Calculated properties

Compound; Space group; experiment; Functional; ΔEf [eV atom⁻¹]
EuO; Fm-3m, No. 225; formation enthalpy = -592 kJ/mol (298 K); DFT-r2SCAN; -3.0
MoKO3; Pm-3m, No. 221; -; DFT-r2SCAN; -2.2